DFT results

Formula  Symmetry  Theory  Remark  ΔH_mix relative to Hf2Ni2Au (P4/mbm) and Zr2Ni2Au (P4/mbm) [meV/atom]
AuHfNi2Zr  Cmmm, orthorhombic  SCAN+rVV10  doubtful: it includes the strain energy of another functional's geometry  2.646